Simulation summary

At the HSE06 level, La3Pd2Si2N3 (I4/mmm, #139) (remark: doubtful: it includes the strain energy of another functional's geometry) shows a formation energy of -1.26 eV/atom.